Calculated properties

With transition-state theory on rev-vdW-DF2//r2SCAN+rVV10, we obtain for the reaction Ge2H6(g) → Ge2H5* + H* (dissociative adsorption) at two bonded surface atoms (bare Si and bare Si) on otherwise H-terminated Si(110) (1.25 nm² cell) (remark: r2SCAN+rVV10 missed its lab check on barriers) a log10 k (s⁻¹) for barrier crossing from the adsorbed state, 800 °C of 11.6 and a log10 k (s⁻¹) for barrier crossing from the adsorbed state, 1000 °C of 11.8.
Calculations on the etch step (*Ge)(*GeH)(*Si)Si(OH) + HF(g) + H2O(g) → (*Ge)(*GeH)SiF(OH) + *SiH + H2O(g) (HF breaking the Si-Si back bond, with H2O as the proton's relay) on Si0.5Ge0.5(100) with Si–OH and Ge–H on every dimer, alternating between the two sides of the row (at the Si that starts bonded to O at 1.66, Si at 2.36, Ge at 2.40 and Ge at 2.47 Å, whose 2.36 Å bond breaks, 1.22 nm² cell) with transition-state theory on RPBE//r2SCAN+rVV10 (remark: r2SCAN+rVV10 missed its lab check on barriers; one random arrangement of the alloy; other bonds change too) yield a log₁₀ of the surface reaction rate constant k (s⁻¹) from the adsorbed state at 25 °C of -16.1, a log₁₀ of the surface reaction rate constant k (s⁻¹) from the adsorbed state at 250 °C of -4.0 and a log₁₀ of the surface reaction rate constant k (s⁻¹) from the adsorbed state at 600 °C of 2.5.
Calculations on the etch step (*O)3Si(CH3) + HF(g) + H2O(g) → (*O)2SiF(CH3) + *OH + H2O(g) (HF breaking the Si-O back bond, with H2O as the proton's relay) on amorphous SiO2 with 4.1 Si-CH3 per nm² (at the Si that starts bonded to O at 1.61, O at 1.64, O at 1.66 and C at 1.84 Å, whose 1.66 Å bond breaks, 1.45 nm² cell) with transition-state theory on HSE06-D3(BJ)//r2SCAN+rVV10 with a ωB97M-V cluster correction (remark: r2SCAN+rVV10 missed its lab check on barriers; may include the release of crowding strain; one patch of a glass that a learned potential made; one site of one small amorphous model) yield a log₁₀ of the surface reaction rate constant k (s⁻¹) from the adsorbed state at 25 °C of -7.7, a log₁₀ of the surface reaction rate constant k (s⁻¹) from the adsorbed state at 250 °C of 0.0 and a log₁₀ of the surface reaction rate constant k (s⁻¹) from the adsorbed state at 600 °C of 4.0.